{"compound": "AgPtIr2W4", "space_group": "Pmm2", "system": "+1% (001) biaxial strain", "method": "vdW-DF-cx", "density of states N(E) averaged over approximately E_F ± 0.2 eV [states/eV per atom]": 0.539}
{"compound": "Sn4Cu2Ag", "space_group": "C2/m", "method": "r2SCAN+SOC", "density of states N(E) averaged over approximately E_F ± 0.2 eV [states/eV per atom]": 0.358}
{"compound": "GaZnCo4N2", "space_group": "P-6m2", "method": "MS0", "density of states N(E) averaged over approximately E_F ± 0.2 eV [states/eV per atom]": 0.360}
{"compound": "Al2PtNiCo3Ti3", "space_group": "Cm", "system": "[010] axis strained uniaxially by -3.6%", "method": "BEEF-vdW", "density of states N(E) averaged over approximately E_F ± 0.2 eV [states/eV per atom]": 0.776, "spin polarization ratio near the Fermi energy [%]": 5.01, "maximum local spin moment [μB]": 1.004}
{"compound": "PdPt2Fe", "space_group": "Pmmm", "method": "PBEsol+SOC", "density of states N(E) averaged over approximately E_F ± 0.2 eV [states/eV per atom]": 0.964, "maximum local spin moment [μB]": 2.997, "largest orbital moment magnitude on any atom [μB]": 0.069}
{"compound": "Ni2PdMoGe2", "space_group": "P4mm", "system": "+5.4% shear deformation between [110] and [001]", "method": "revTPSS", "density of states N(E) averaged over approximately E_F ± 0.2 eV [states/eV per atom]": 0.840}
{"compound": "CoPd2PtTe6", "space_group": "R-3", "system": "at 1.5 GPa", "method": "rev-vdW-DF2", "density of states N(E) averaged over approximately E_F ± 0.2 eV [states/eV per atom]": 0.489}
{"compound": "AlAgCo", "space_group": "P3m1", "method": "PBEsol", "density of states N(E) averaged over approximately E_F ± 0.2 eV [states/eV per atom]": 0.693, "spin polarization ratio near the Fermi energy [%]": -46.11, "shear modulus (VRH average) [GPa]": 46.43, "polycrystalline Young's modulus (Hill) [GPa]": 124.4, "elastic stiffness constant C11 [GPa]": 199.3, "elastic stiffness constant C12 [GPa]": 111.0}
{"compound": "AlWTa2", "space_group": "P4/mmm", "method": "LDA+SOC", "density of states N(E) averaged over approximately E_F ± 0.2 eV [states/eV per atom]": 0.571, "mean carrier speed at the Fermi energy [10⁵ m/s]": 3.290}
{"compound": "ZrCu3S4", "space_group": "P-43m", "method": "SCAN", "density of states N(E) averaged over approximately E_F ± 0.2 eV [states/eV per atom]": 1.028}
{"compound": "GaNiPdMn", "space_group": "I-4m2", "system": "-1% (001) biaxial strain", "method": "PBEsol", "density of states N(E) averaged over approximately E_F ± 0.2 eV [states/eV per atom]": 0.315, "mean carrier speed at the Fermi energy [10⁵ m/s]": 5.321, "spin polarization ratio near the Fermi energy [%]": 12.11, "maximum local spin moment [μB]": 3.438, "MAE (positive for easy axis) [meV atom⁻¹]": -0.101, "magneto-crystalline anisotropy energy (MAE) per volume (positive values favour an easy axis) [MJ/m³]": -1.264}
{"compound": "Al2La2ZnMg", "space_group": "Immm", "method": "HSE06", "density of states N(E) averaged over approximately E_F ± 0.2 eV [states/eV per atom]": 0.742, "shear modulus (VRH average) [GPa]": 32.59, "polycrystalline Young's modulus (Hill) [GPa]": 79.51, "Poisson's ratio from the Hill-averaged bulk and shear moduli": 0.220, "isotropic aggregate V_P [km/s]": 4.446, "polycrystalline transverse sound velocity [km/s]": 2.664}
{"compound": "WCo5Si4", "space_group": "P4/mmm", "method": "r2SCAN", "density of states N(E) averaged over approximately E_F ± 0.2 eV [states/eV per atom]": 0.275, "spin polarization ratio near the Fermi energy [%]": 49.71, "shear modulus (VRH average) [GPa]": 97.16, "polycrystalline Young's modulus (Hill) [GPa]": 258.1, "elastic stiffness constant C11 [GPa]": 378.1, "elastic stiffness constant C12 [GPa]": 164.7}
{"compound": "Al2Rh3Ni2Nb", "space_group": "P3m1", "method": "vdW-DF-cx", "density of states N(E) averaged over approximately E_F ± 0.2 eV [states/eV per atom]": 0.710}
{"compound": "Hf4Ge3Sn", "space_group": "Cmm2", "method": "r2SCAN", "density of states N(E) averaged over approximately E_F ± 0.2 eV [states/eV per atom]": 0.560}
{"compound": "AgNiTi4", "space_group": "P4/mmm", "system": "biaxially strained by +2% in the (110) plane, cell otherwise fixed", "method": "rev-vdW-DF2", "density of states N(E) averaged over approximately E_F ± 0.2 eV [states/eV per atom]": 0.769}
{"compound": "IrRuY", "space_group": "Imma", "method": "r2SCAN", "remark": "doubtful: the average over energy may be far from the value at the Fermi level itself, and can even change the other way", "density of states N(E) averaged over approximately E_F ± 0.2 eV [states/eV per atom]": 0.906}
{"compound": "BaGe2", "space_group": "P6/mmm", "method": "PBEsol", "density of states N(E) averaged over approximately E_F ± 0.2 eV [states/eV per atom]": 0.465}
{"compound": "HfTaV2C4", "space_group": "C2/m", "system": "+3% uniaxial strain along [100]", "method": "r2SCAN", "remark": "doubtful: the average over energy may be far from the value at the Fermi level itself, and can even change the other way", "density of states N(E) averaged over approximately E_F ± 0.2 eV [states/eV per atom]": 0.405}
{"compound": "D022 Al3Ta", "space_group": "I4/mmm", "method": "r2SCAN", "density of states N(E) averaged over approximately E_F ± 0.2 eV [states/eV per atom]": 0.150, "mean carrier speed at the Fermi energy [10⁵ m/s]": 3.329}
{"compound": "Ag2S3", "space_group": "R-3m", "system": "P = 2.5 GPa", "method": "SOGGA", "density of states N(E) averaged over approximately E_F ± 0.2 eV [states/eV per atom]": 0.442}
{"compound": "FePd2Ni", "space_group": "P2/m", "system": "at 12 GPa", "method": "LDA", "density of states N(E) averaged over approximately E_F ± 0.2 eV [states/eV per atom]": 0.990, "mean carrier speed at the Fermi energy [10⁵ m/s]": 2.989, "spin polarization ratio near the Fermi energy [%]": -67.36, "maximum local spin moment [μB]": 2.892}
{"compound": "BiIn2S", "space_group": "R-3m", "method": "r2SCAN", "density of states N(E) averaged over approximately E_F ± 0.2 eV [states/eV per atom]": 0.408}
{"compound": "GaTi2N MAX phase", "system": "[0001] axis strained uniaxially by +1.5%", "method": "r2SCAN+D3(BJ)", "density of states N(E) averaged over approximately E_F ± 0.2 eV [states/eV per atom]": 0.391, "strain-induced change in total energy [meV atom⁻¹]": 2.280, "applied uniaxial stress (σ > 0 for tension) [GPa]": 3.885}